Relaxed structures from a DFT study of a vacancy of Si next to interstitial H in SiO2 (P3221)

They can include metastable forms and reference structures, such as a clean host or a free molecule. Learned potentials proposed many of the starting structures, and made any amorphous part.

A periodic cell (HO96Si47, charge -3), relaxed in HSE06:
144
Lattice="-12.2981 4.2602 0 -2.4596 -12.7805 0 7.3788 4.2602 10.8321" pbc="T T T"
Si -10.948 -1.924 0.011
Si -3.542 -6.318 0.054
O -11.997 2.406 0.47
O -7.047 2.456 0.543
O -4.517 -10.403 0.604
O -6.867 -6.142 0.618
O -4.562 -1.756 0.63
O -2.07 -6.053 0.651
O -9.502 -1.623 0.669
O -9.516 1.763 1.04
O -4.574 1.779 1.102
O -9.356 -6.671 1.191
O -11.905 -2.419 1.22
O -2.126 -2.445 1.209
O -7.031 -2.332 1.192
O -4.461 -6.746 1.315
Si -10.856 -6.005 1.301
O -2.16 -11.315 1.565
O -11.893 -7.193 1.681
Si -6.041 2.035 1.728
Si -10.94 2.167 1.664
Si -1.064 -6.447 1.846
Si -3.599 -2.248 1.825
Si -8.487 -2.083 1.83
Si -3.623 -10.779 1.896
Si -5.955 -6.543 1.874
O -6.524 0.682 2.447
Si 1.531 0.871 2.445
O -4.124 -3.634 2.455
O -8.915 -3.47 2.508
O -10.863 3.523 2.505
O -6.445 -7.905 2.569
O -1.565 -7.753 2.639
O 0.874 -3.334 2.568
O -1.911 0.78 2.63
O -10.904 -5.128 2.683
O -5.955 3.197 2.835
O -3.545 -9.491 2.871
O -0.994 -5.202 2.873
O -6.006 -5.358 2.973
O -3.593 -1.162 3.01
O -8.464 -0.95 2.969
Si -9.97 -4.15 3.518
Si -7.501 -8.529 3.624
Si -5.09 -4.204 3.621
Si -0.091 -4.089 3.604
Si -7.515 0.179 3.632
Si -2.625 -8.428 3.656
Si -2.758 0.006 3.737
O 1.295 1.411 3.945
O -8.426 -7.37 4.222
O -10.9 -3.02 4.194
O -6.02 -3.033 4.21
O -8.391 1.365 4.211
O -3.585 -7.278 4.252
O -1.096 -3.041 4.282
O -3.782 1.03 4.418
O -9.146 -4.901 4.684
O 0.813 -4.788 4.741
O -4.199 -4.817 4.814
O -1.763 -0.6 4.846
O -6.614 -0.536 4.773
O -4.217 3.556 4.822
O -1.854 -9.107 4.897
O -9.012 3.914 4.969
Si 1.161 2.199 5.333
Si -8.616 -6.26 5.365
Si 1.295 -6.187 5.368
Si -6.103 -1.927 5.398
Si -8.562 2.515 5.404
Si -3.705 -6.211 5.455
Si -1.211 -1.971 5.49
Si -3.727 2.194 5.54
O -4.652 -1.726 6.048
O -7.194 -5.988 6.078
O -2.269 -5.967 6.137
O -9.581 -1.732 6.072
O 0.229 -1.726 6.141
O -2.244 2.392 6.109
O 2.575 2.432 6.067
O -7.093 2.461 6.152
O 0.15 1.527 6.407
O -4.752 -6.781 6.533
O 0.227 -6.716 6.45
O -7.133 -2.461 6.513
O 2.738 -2.517 6.491
O -7.184 6.023 6.492
O -2.233 -2.56 6.572
O -4.676 1.752 6.743
Si 3.66 1.948 7.145
Si -6.188 -6.514 7.232
Si -1.18 -6.508 7.196
Si -3.686 -2.285 7.236
Si 1.335 -2.259 7.19
Si -8.562 -2.248 7.217
Si -1.239 1.776 7.25
Si -6.164 1.935 7.325
O -1.652 -7.916 7.797
O -9.078 -3.667 7.788
O -4.23 -3.7 7.76
O 0.809 -3.659 7.818
O -4.277 4.869 7.843
O -6.65 0.544 7.953
O -1.813 0.508 7.991
O 3.256 0.62 7.951
O -0.969 3.003 8.301
O 3.775 3.13 8.263
O -1.004 -5.45 8.396
O -6.06 -5.445 8.399
O 3.755 -5.425 8.392
O -3.578 -1.193 8.376
O 1.437 -1.203 8.414
O -6.071 3.035 8.513
Si 2.284 -8.562 8.935
Si -0.104 4.182 8.939
Si -0.056 -4.299 9.01
Si -5.174 -4.195 9.018
Si -5.142 4.224 9.047
Si -7.536 -0.126 9.138
Si 2.345 -0.064 9.08
Si -2.766 -0.196 9.379
O 1.384 -7.416 9.62
O -6.057 -3.103 9.648
O -1.042 5.303 9.612
O -0.983 -3.212 9.726
O -3.437 1.281 9.669
O -6.145 5.325 9.666
O 3.833 -3.205 9.772
O 1.405 1.051 9.77
O -4.093 -4.935 10.025
O 0.937 -4.912 10.13
H -6.339 -1.768 10.072
O -1.328 -0.652 10.08
O 0.893 3.609 10.077
O 5.635 3.572 10.11
O 3.289 -0.689 10.233
O -4.154 3.711 10.22
O -6.686 -0.804 10.28
Si -1.128 6.501 10.703
Si 1.396 -6.305 10.788
Si -0.969 -2.021 10.821
O -3.664 -0.892 10.814
Si 6.184 2.223 10.778
Si 1.356 2.266 10.82

A periodic cell (HO96Si47, charge -1), relaxed in HSE06:
144
Lattice="-12.2981 4.2602 0 -2.4596 -12.7805 0 7.3788 4.2602 10.8321" pbc="T T T"
Si -8.579 -6.327 0.007
Si -1.193 -2.086 0.002
Si -10.95 -1.901 0.038
Si -8.624 2.268 0.105
O -11.921 -5.905 0.401
O -4.555 -10.565 0.52
O -7.078 -6.091 0.562
O -2.164 -5.946 0.646
O -4.628 -1.72 0.621
O -12.028 2.371 0.643
O -2.005 -11.715 0.738
O -9.493 -1.675 0.682
O -7.157 2.52 0.732
O -4.605 -6.782 1.102
O -9.539 -6.733 1.219
O -2.197 -2.573 1.163
O -7.06 -2.518 1.153
O -11.972 -2.326 1.201
O -9.583 1.607 1.224
O -4.64 1.794 1.182
Si -3.381 -11.084 1.502
Si -11.103 -6.378 1.634
Si -6.073 -6.554 1.724
Si -1.155 -6.431 1.804
Si -8.507 -2.256 1.814
Si -3.642 -2.242 1.786
Si -11.031 1.962 1.847
Si -6.091 2.028 1.844
O -6.559 -7.937 2.394
O -11.601 -7.742 2.406
O -9.034 -3.638 2.428
O -4.206 -3.591 2.443
O -1.468 0.475 2.442
O -1.616 -7.808 2.46
O -6.574 0.64 2.501
O -3.1 -9.882 2.566
O 0.699 -3.588 2.609
O -6.042 -5.417 2.867
O -10.994 -5.303 2.887
O -3.523 -1.088 2.901
O 1.401 -1.114 2.918
O -1.161 -5.344 2.996
O -8.42 -1.162 2.99
O -5.988 3.139 3.006
Si -2.52 -8.659 3.46
Si -9.952 4.29 3.549
Si -7.474 -8.503 3.595
Si -5.083 -4.334 3.566
Si -10.013 -4.249 3.564
Si -7.495 -0.028 3.645
Si -2.524 -0.016 3.573
Si -0.249 -4.249 3.727
O -3.392 1.225 4.123
O -3.595 -7.675 4.223
O -10.84 -3.043 4.248
O -8.345 -7.337 4.26
O -6.008 -3.263 4.328
O -8.439 1.074 4.327
O -1.237 -3.188 4.427
O 1.346 1.002 4.362
O -4.085 -5.087 4.578
O -8.938 3.624 4.627
O -1.616 -9.236 4.661
O -9.106 -4.894 4.74
O -4.063 3.66 4.741
O -6.555 -0.712 4.758
O 0.692 -4.888 4.87
O -1.83 -0.701 4.863
Si -3.642 -6.453 5.31
Si -8.517 -6.226 5.41
Si -6.139 -2.107 5.443
Si 1.322 2.214 5.413
Si -8.55 2.271 5.403
Si -3.573 2.255 5.352
Si 1.294 -6.26 5.459
Si -1.364 -2.07 5.583
O -2.189 -6.204 5.972
O 2.789 2.46 6.024
O -7.109 -5.886 6.12
O -7.138 2.476 6.143
O -2.159 2.488 6.081
O -4.727 -1.885 6.154
O 0.083 -1.781 6.218
O -9.616 -1.678 6.206
O -4.648 1.703 6.414
O -4.67 -6.696 6.54
O 2.622 -2.392 6.479
O -7.058 5.979 6.541
O 0.275 -6.871 6.552
O -7.202 -2.573 6.55
O 0.319 1.868 6.628
O -2.369 -2.594 6.752
Si -1.175 -6.572 7.174
Si -6.036 1.949 7.2
Si 3.784 1.947 7.18
Si -6.083 -6.381 7.266
Si -8.572 -2.223 7.315
Si 1.228 -2.229 7.253
Si -1.145 2.068 7.261
Si -3.801 -2.193 7.429
O 3.246 0.573 7.825
O -1.68 -7.899 7.92
O 3.177 -7.862 7.947
O 0.822 -3.627 7.933
O -6.492 0.578 7.89
O -4.125 5 7.886
O -1.59 0.699 7.958
O -1.082 -5.385 8.264
O -3.611 -0.866 8.286
O 3.843 3.048 8.349
O -5.851 3.085 8.332
O -4.508 -3.263 8.405
O 1.342 -1.109 8.403
O -1.151 3.224 8.39
O 3.966 -5.401 8.47
O -6.038 -5.283 8.456
Si 2.26 -8.587 9.048
Si -0.144 -4.313 9.024
Si 2.308 0.015 9.017
Si -5.024 4.28 9.007
Si -7.375 -0.001 9.137
Si -2.587 0.072 9.065
Si -0.196 4.324 9.07
Si -5.397 -4.144 9.439
O 3.911 -3.064 9.605
O 1.403 1.2 9.633
O 1.23 -7.539 9.704
O -1.12 -3.246 9.727
O -3.467 1.229 9.74
O -6.057 5.333 9.658
O -1.091 5.515 9.686
O 0.817 -5 10.131
O -6.733 -3.365 10.149
O -1.668 -0.7 10.129
O 3.228 -0.6 10.186
O 5.638 3.552 10.208
O -4.063 3.728 10.179
O 0.705 3.663 10.234
O -6.541 -0.444 10.392
O -4.387 -4.868 10.465
H -5.685 -0.968 10.706
Si 1.299 -6.375 10.816
Si 3.79 -1.99 10.791
Si 1.294 2.283 10.82

A periodic cell (HO96Si47, net moment 1 μB), relaxed in HSE06:
144
Lattice="-12.2981 4.2602 0 -2.4596 -12.7805 0 7.3788 4.2602 10.8321" pbc="T T T"
Si -8.419 2.15 0.021
Si -8.625 -6.163 0.077
O -2.23 -6.497 0.358
O -11.891 2.63 0.502
O -4.59 -10.19 0.597
O -9.549 -1.966 0.622
O -4.518 -1.801 0.58
O -6.95 2.328 0.635
O -7.142 -5.938 0.661
O -12.143 -5.579 0.826
O -4.736 -6.965 0.927
O -12.033 -2.612 1.107
O -2.012 -2.402 1.091
O -2.157 -10.895 1.153
O -7.021 -2.343 1.171
O -4.49 1.686 1.166
O -9.467 1.883 1.209
O -9.665 -6.304 1.309
Si -1.233 -6.59 1.616
Si -6.074 -6.528 1.711
Si -3.485 -2.259 1.722
Si -10.941 2.22 1.737
Si -3.614 -10.685 1.781
Si -8.477 -2.11 1.807
Si -5.939 1.921 1.815
Si -11.069 -5.922 2.032
O -3.888 -3.686 2.35
O -6.678 -7.817 2.445
O -1.229 -5.194 2.445
O 0.736 -3.355 2.434
O -1.675 0.704 2.396
O -1.664 -7.797 2.578
O -6.398 0.583 2.564
O -11.541 -7.294 2.749
O -8.56 -0.792 2.722
O -5.776 -5.414 2.828
O -8.784 -3.347 2.771
O 1.469 -0.82 2.77
O -3.486 -1.144 2.881
O -5.934 3.086 2.918
O -3.557 -9.581 2.957
O -10.859 -4.736 3.181
Si -0.324 -4.182 3.29
Si -4.886 -4.256 3.481
Si -2.569 0.001 3.534
Si -7.485 -8.571 3.607
Si -7.538 0.091 3.589
Si -9.999 4.507 3.641
Si -2.642 -8.465 3.667
Si -9.606 -3.974 3.993
O -5.81 -3.041 3.982
O -1.218 -3.24 4.215
O -8.379 1.286 4.246
O -3.595 -7.341 4.305
O 0.589 -5.241 4.269
O -3.527 1.058 4.264
O -8.474 -7.642 4.448
O 1.206 1.161 4.382
O -1.605 -0.668 4.634
O -3.973 3.591 4.649
O -8.759 -5.134 4.664
O -9.101 3.738 4.741
O -1.733 -9.095 4.84
O -4.084 -4.83 4.76
O -6.823 -0.751 4.758
O 1.399 -4.501 5.007
O -9.657 -2.849 5.251
Si -6.135 -2.117 5.254
Si -1.233 -2.063 5.33
Si -3.576 -6.198 5.445
Si -3.591 2.218 5.377
Si -8.58 2.373 5.419
Si -8.468 -6.444 5.51
Si 1.254 2.316 5.496
H 0.61 -6.611 5.93
O -2.083 -5.975 6.012
O 0.218 -1.885 5.973
O -4.8 -1.774 6.081
O -2.152 2.468 6.05
O 2.75 2.53 6.052
O -7.162 2.651 6.131
O -7.031 -6.211 6.18
O -7.187 -2.904 6.19
O -2.295 -2.47 6.464
O 2.683 -2.45 6.534
O -4.687 1.786 6.474
Si -8.713 -2.623 6.641
O -7.107 6.048 6.644
O -4.517 -6.656 6.67
O 0.317 1.833 6.71
O 0.306 -6.819 6.815
Si -3.723 -2.266 7.171
Si 1.208 -2.274 7.176
Si -6.114 2.022 7.185
Si -1.19 1.973 7.239
Si 3.715 2.009 7.239
Si -5.979 -6.563 7.334
Si -1.199 -6.489 7.271
O -8.575 -1.245 7.578
O -9.171 -3.765 7.667
O -6.68 0.611 7.711
O -4.179 -3.659 7.824
O -1.736 0.559 7.764
O 3.18 0.619 7.836
O -1.866 -7.837 7.854
O 0.648 -3.569 7.952
O -3.937 4.798 7.972
O -3.611 -1.17 8.347
O 1.23 -1.077 8.25
O -1.199 -5.359 8.432
O -1.165 3.04 8.443
O -5.916 3.081 8.388
O 3.745 3.091 8.435
O -5.969 -5.422 8.483
Si -7.7 -0.279 8.595
Si 2.282 -8.527 8.936
Si -2.656 -0.025 8.948
Si 2.289 -0.106 8.963
Si -0.171 4.164 9.029
Si -4.922 -4.34 9.08
Si -0.265 -4.234 9.112
Si -4.983 4.212 9.053
O 3.621 -3.532 9.423
O 1.451 -7.339 9.622
O -3.591 1.127 9.575
O -5.906 5.404 9.621
O -6.778 -1.001 9.733
O 1.438 0.949 9.818
O -1.208 -3.165 9.89
O 3.281 -0.953 9.908
O -1.113 5.15 9.867
O -3.84 -5.047 10.027
O -5.644 -3.253 9.996
O 0.937 3.523 10.004
O 5.771 3.667 10.033
O -1.679 -0.595 10.085
O 0.713 -4.898 10.211
O -4.142 3.592 10.28
Si 3.668 -2.374 10.558
Si 6.331 2.327 10.715
Si 1.343 -6.251 10.801
Si -6.04 -1.944 10.829
Si -3.629 2.163 10.808
Si 1.393 2.212 10.807

A periodic cell (HO96Si47, charge -1), relaxed in HSE06:
144
Lattice="-12.2981 4.2602 0 -2.4596 -12.7805 0 7.3788 4.2602 10.8321" pbc="T T T"
Si -13.408 -6.194 0.041
Si -8.411 2.165 0.026
Si -8.616 -6.166 0.107
O -2.221 -6.408 0.407
O -4.57 -10.206 0.628
O -9.545 -1.96 0.632
O -4.528 -1.82 0.591
O -11.886 2.62 0.552
O -7.129 -5.936 0.68
O -6.944 2.322 0.658
O -12.125 -5.586 0.865
O -4.718 -6.944 0.963
O -12.046 -2.614 1.097
O -2.034 -2.402 1.094
O -2.141 -10.901 1.195
O -7.029 -2.37 1.17
O -4.479 1.694 1.192
O -9.462 1.849 1.188
O -9.647 -6.291 1.347
Si -6.064 -6.522 1.736
Si -1.209 -6.487 1.678
Si -3.491 -2.269 1.74
Si -3.598 -10.684 1.824
Si -8.478 -2.109 1.819
Si -5.931 1.924 1.838
Si -10.935 2.141 1.777
Si -11.053 -5.915 2.078
O -3.925 -3.684 2.371
O 0.767 -3.429 2.434
O -6.663 -7.822 2.457
O -1.164 -5.116 2.481
O -1.66 0.711 2.452
O -1.668 -7.752 2.577
O -6.365 0.586 2.598
O -8.52 -0.788 2.723
O -11.513 -7.299 2.783
O -8.79 -3.341 2.786
O -10.775 3.397 2.784
O -5.798 -5.415 2.865
O -3.498 -1.134 2.88
O -5.932 3.1 2.932
O -3.542 -9.558 2.976
O -10.855 -4.725 3.219
Si -4.906 -4.252 3.512
Si -0.101 -4.313 3.524
Si -7.466 -8.572 3.624
Si -2.558 -0.03 3.568
Si -7.52 0.09 3.609
Si -2.614 -8.435 3.672
Si -9.98 4.483 3.652
Si -9.607 -3.935 4.029
O -5.838 -3.043 4.017
O 0.574 -5.697 4.197
O -1.221 -3.301 4.208
O -8.346 1.303 4.246
O -3.575 -7.335 4.344
O -3.514 1.027 4.309
O 1.222 1.149 4.381
O -8.429 -7.632 4.481
O -3.953 3.568 4.65
O -8.772 -5.128 4.673
O -1.611 -0.728 4.655
O -1.701 -9.096 4.827
O -4.118 -4.828 4.795
O 1.046 -4.398 4.81
O -6.81 -0.743 4.792
O -9.085 3.74 4.776
O -9.558 -2.823 5.289
Si -6.112 -2.104 5.291
Si -1.211 -2.149 5.313
Si -3.576 2.205 5.398
Si -8.57 2.362 5.435
Si -8.454 -6.42 5.528
Si -3.58 -6.186 5.476
Si 1.275 2.315 5.486
H 0.475 -6.389 5.779
O 0.232 -1.902 5.973
O -2.12 -5.928 6.079
O -4.744 -1.767 6.068
O -2.139 2.465 6.069
O 2.769 2.523 6.056
O -7.028 -6.156 6.211
O -7.152 2.64 6.154
O -7.127 -2.862 6.286
O -2.256 -2.507 6.498
O 2.7 -2.475 6.545
O -4.673 1.798 6.504
O -4.528 -6.669 6.688
O 0.315 -6.719 6.69
Si -8.675 -2.599 6.691
O 0.338 1.837 6.701
O -7.09 6.053 6.661
Si -3.685 -2.269 7.176
Si 1.218 -2.292 7.17
Si -6.104 2.024 7.212
Si -1.153 -6.46 7.265
Si -1.16 1.987 7.251
Si 3.731 2.018 7.25
Si -5.98 -6.547 7.36
O -8.56 -1.226 7.643
O -9.136 -3.749 7.708
O -6.652 0.61 7.747
O -4.182 -3.641 7.848
O -1.696 0.581 7.803
O -1.763 -7.844 7.853
O 3.205 0.631 7.857
O 0.671 -3.553 8.006
O -3.961 4.81 7.969
O 1.251 -1.068 8.224
O -3.581 -1.157 8.342
O -5.92 3.087 8.412
O -1.12 3.077 8.43
O 3.762 3.11 8.438
O -5.946 -5.422 8.524
O -1.157 -5.372 8.473
Si -7.68 -0.256 8.648
Si 2.308 -8.525 8.964
Si 2.285 -0.095 8.962
Si -2.634 -0.018 8.965
Si -0.122 4.198 9.017
Si -4.913 -4.321 9.111
Si -0.241 -4.234 9.147
Si -4.982 4.218 9.072
O 3.658 -3.489 9.467
O 1.465 -7.338 9.647
O -3.573 1.127 9.591
O -5.898 5.408 9.646
O -6.766 -0.974 9.793
O 1.418 0.974 9.789
O -1.071 5.215 9.807
O -1.198 -3.18 9.935
O 3.255 -0.924 9.942
O -5.65 -3.232 10.013
O 0.935 3.546 10.043
O -3.825 -5.003 10.071
O -1.67 -0.607 10.103
O 5.789 3.663 10.061
O 0.743 -4.891 10.248
O -4.11 3.596 10.269
Si 3.695 -2.326 10.604
Si 1.362 -6.251 10.829
Si -3.631 2.167 10.828
Si 1.385 2.211 10.814
Si 6.343 2.32 10.757

A periodic cell (HO96Si47, net moment 1 μB), relaxed in HSE06:
144
Lattice="-12.2981 4.2602 0 -2.4596 -12.7805 0 7.3788 4.2602 10.8321" pbc="T T T"
Si -10.94 -1.897 0.046
Si -8.619 2.248 0.112
O -4.529 -10.581 0.511
O -11.91 -6.113 0.517
O -7.059 -6.066 0.585
O -2.16 -5.966 0.603
O -4.629 -1.732 0.624
O -12.025 2.377 0.634
O -1.893 -11.564 0.724
O -9.491 -1.675 0.702
O -7.15 2.505 0.731
O -4.592 -6.778 1.102
O -2.193 -2.585 1.145
O -9.517 -6.767 1.172
O -7.061 -2.541 1.151
O -11.976 -2.341 1.191
O -9.582 1.607 1.239
O -4.623 1.789 1.191
Si -3.356 -11.074 1.504
Si -6.049 -6.547 1.745
Si -10.966 -6.528 1.818
Si -1.165 -6.432 1.783
Si -8.497 -2.263 1.824
Si -3.63 -2.243 1.784
Si -11.043 1.941 1.841
Si -6.079 2.017 1.844
O -6.551 -7.931 2.397
O -1.605 -7.819 2.437
O -9.047 -3.648 2.431
O -1.415 0.46 2.415
O -11.551 -7.855 2.481
O -4.192 -3.581 2.464
O -6.564 0.636 2.512
O -3.081 -9.881 2.571
O 0.684 -3.612 2.592
O -10.932 -5.372 2.936
O -6.019 -5.415 2.888
O -3.485 -1.079 2.887
O 1.365 -1.139 2.928
O -1.193 -5.342 2.971
O -8.397 -1.183 3.009
O -5.989 3.148 2.99
Si -2.507 -8.648 3.46
Si -7.469 -8.506 3.593
Si -5.065 -4.326 3.587
Si -9.983 -4.249 3.599
Si -2.476 -0.017 3.557
Si -9.998 4.225 3.616
Si -0.269 -4.264 3.714
Si -7.478 -0.037 3.658
O -3.332 1.235 4.105
O -3.578 -7.663 4.216
O -8.352 -7.33 4.239
O -10.891 -3.091 4.241
O 1.331 1.021 4.336
O -8.43 1.06 4.341
O -5.998 -3.264 4.354
O -1.235 -3.197 4.432
O -4.066 -5.077 4.6
O -1.595 -9.224 4.656
O -9.005 3.589 4.706
O -4.071 3.652 4.744
O -9.076 -4.885 4.768
O 0.672 -4.922 4.844
O -6.531 -0.708 4.773
O -1.776 -0.696 4.848
Si -3.621 -6.449 5.315
Si -3.552 2.25 5.341
Si 1.273 -6.286 5.442
Si -8.5 -6.24 5.417
Si -8.538 2.236 5.437
Si 1.327 2.221 5.411
Si -6.119 -2.102 5.463
Si -1.322 -2.065 5.579
O -2.166 -6.209 5.976
O 2.804 2.439 6.005
O -7.087 -5.914 6.113
O -9.603 -1.725 6.129
O -7.104 2.502 6.113
O -2.152 2.504 6.089
O -4.701 -1.885 6.171
O 0.142 -1.802 6.195
O -4.627 1.671 6.396
O -4.644 -6.709 6.546
O 2.679 -2.449 6.547
O -7.049 5.962 6.538
O 0.288 -6.879 6.573
O -7.176 -2.548 6.586
O 0.326 1.868 6.623
O -2.324 -2.551 6.772
Si -1.168 -6.587 7.188
Si 3.791 1.935 7.175
Si -6.015 1.956 7.17
Si -6.062 -6.407 7.259
Si 1.257 -2.251 7.267
Si -8.589 -2.229 7.28
Si -1.137 2.068 7.259
Si -3.771 -2.198 7.436
O -6.538 0.59 7.839
O 3.242 0.567 7.824
O -1.685 -7.914 7.926
O 3.18 -7.858 7.94
O 0.834 -3.652 7.928
O -1.59 0.682 7.932
O -4.102 4.978 7.882
O -1.077 -5.403 8.285
O 3.849 3.045 8.335
O -5.819 3.061 8.326
O 3.867 -5.357 8.41
O -6.032 -5.3 8.447
O -4.467 -3.284 8.414
O 1.346 -1.122 8.415
O -3.623 -0.895 8.353
O -1.142 3.196 8.413
Si 2.265 -8.593 9.039
Si -0.12 -4.338 9.023
Si 2.296 0.028 9.018
Si -7.509 0.075 9.032
Si -5.007 4.268 9.003
Si -2.571 0.08 9.054
Si -0.194 4.312 9.082
Si -5.374 -4.18 9.419
O 3.827 -2.986 9.543
O 1.381 1.215 9.615
O -6.043 5.322 9.644
O 1.238 -7.55 9.708
O -1.081 -3.242 9.716
O -1.102 5.501 9.69
O -3.453 1.218 9.757
O 0.836 -5.009 10.141
O -6.694 -3.356 10.144
O -1.685 -0.703 10.148
O 3.207 -0.551 10.216
O 5.657 3.547 10.19
O -4.051 3.726 10.183
O -6.696 -0.349 10.346
O 0.703 3.669 10.259
H -5.919 -0.913 10.389
O -4.377 -4.878 10.473
Si 1.315 -6.39 10.821
Si -1.142 -2.061 10.808
Si 3.77 -1.953 10.78
Si 6.19 2.165 10.819
Si 1.292 2.28 10.824

A periodic cell (HO96Si47, charge -1), relaxed in HSE06:
144
Lattice="-12.2981 4.2602 0 -2.4596 -12.7805 0 7.3788 4.2602 10.8321" pbc="T T T"
Si -8.63 -6.295 0.019
Si -3.621 -6.283 0.018
Si -6.033 -2.001 0.001
O -4.775 -9.96 0.453
O -7.151 -6.16 0.649
O -9.419 -1.751 0.582
O -4.577 -1.706 0.618
O -7.018 2.468 0.6
O -2.157 -6.192 0.676
O -11.981 2.508 0.705
O -12.253 -6.222 0.82
Si -3.291 -10.067 1.037
O -2.134 -2.586 1.04
O -11.904 -2.286 1.145
O -9.477 1.827 1.109
O -9.625 -6.772 1.168
O -4.66 -6.719 1.163
O -7.007 -2.483 1.195
O -4.597 1.731 1.188
O -0.675 1.115 1.598
Si -3.529 -2.212 1.735
Si -11.1 -6.567 1.826
Si -6.11 -6.519 1.823
Si -1.045 -6.359 1.826
Si -8.488 -2.262 1.795
Si -10.898 2.049 1.81
Si -6.061 2 1.802
O -3.185 -9.201 2.371
O -9.057 -3.626 2.421
O -4.116 -3.516 2.464
O -6.598 0.637 2.467
O -11.327 0.656 2.488
O -6.533 -7.868 2.596
O -1.74 1.238 2.576
O -11.313 -7.941 2.671
O -1.254 -7.608 2.796
O -1.113 -5.071 2.786
O -3.274 -1.022 2.785
O -10.963 -5.37 2.93
O -6.032 -5.297 2.875
O -5.996 3.142 2.936
O -8.449 -1.145 2.958
O 1.502 -1.144 3.009
Si -2.444 -8.395 3.519
Si -2.486 0.144 3.548
Si -10.005 -4.266 3.567
Si -5.066 -4.21 3.564
Si -0.078 -4.142 3.582
Si -7.524 -0.007 3.617
Si -7.532 -8.545 3.669
Si -9.853 4.199 3.736
O -3.545 -7.405 4.162
O -0.94 -2.962 4.239
O -8.465 -7.413 4.318
O -10.898 -3.117 4.258
O -5.993 -3.107 4.268
O -8.459 1.105 4.296
O -3.575 1.068 4.293
O 1.456 1.041 4.357
O -1.797 -9.275 4.695
O -9.055 -4.892 4.714
O -4.121 -4.897 4.67
O 0.727 -4.908 4.746
O -1.506 -0.478 4.663
O -6.591 -0.623 4.773
O -8.982 3.544 4.942
O -4.248 3.522 4.859
Si -3.63 -6.284 5.316
Si 1.285 -6.262 5.407
Si -8.548 -6.241 5.419
Si -6.09 -2 5.434
Si -1.101 -1.857 5.394
Si 1.273 2.216 5.424
Si -8.553 2.114 5.55
Si -3.699 2.147 5.489
O -2.158 -6.091 5.931
O -7.103 -5.958 6.067
O -9.573 -1.734 6.071
O -4.66 -1.712 6.092
O -2.243 2.43 6.115
O 2.695 2.554 6.11
O 0.291 -1.619 6.16
O -7.167 2.157 6.364
O -4.64 -6.759 6.468
O -2.189 -2.36 6.462
O 0.279 -6.748 6.575
O 2.637 -2.666 6.588
O -7.126 -2.509 6.551
O 0.261 1.74 6.582
O -7.119 6.073 6.57
O -4.668 1.569 6.652
Si -6.055 -6.473 7.187
Si -1.209 -6.535 7.152
Si -8.561 -2.252 7.22
Si -3.618 -2.24 7.21
Si -1.184 1.97 7.238
Si 3.73 2.028 7.23
Si 1.248 -2.271 7.28
Si -6.049 1.788 7.471
O -1.694 -7.92 7.815
O -4.068 -3.667 7.77
O -4.118 4.887 7.756
O 3.198 -7.891 7.851
O 0.617 -3.622 7.871
O -1.648 0.589 7.91
O 3.239 0.629 7.866
O -1.267 -5.375 8.266
O -5.919 -5.402 8.364
O 3.812 -5.382 8.356
O -3.516 -1.151 8.395
O -6.412 0.481 8.375
O -5.899 3.065 8.448
O -1.098 3.106 8.376
O 3.814 3.118 8.412
O 1.455 -1.198 8.464
Si 2.309 -8.525 9.035
Si -0.364 -4.256 8.979
Si -5.029 -4.178 9.015
Si -0.141 4.237 8.999
Si -4.962 4.266 8.972
Si -2.607 -0.015 9.06
Si 2.369 -0.018 9.059
Si 4.676 -4.403 9.289
O -1.257 -3.093 9.629
O -5.878 5.412 9.625
O 1.367 -7.4 9.692
O 3.754 -3.121 9.672
O -5.852 -3.05 9.696
O 1.417 1.096 9.72
O -3.524 1.158 9.68
O -1.056 5.367 9.661
O -3.996 -4.88 10.076
O 0.485 -4.948 10.145
O 0.814 3.605 10.136
O -3.947 3.713 10.095
O -1.684 -0.606 10.242
O 3.347 -0.602 10.205
O 5.731 3.617 10.156
O 5.015 -5.163 10.693
Si 1.196 -6.232 10.786
H -5.284 -2.466 10.781
Si -3.509 2.331 10.787
Si 6.296 2.253 10.793
Si -1.096 6.544 10.765
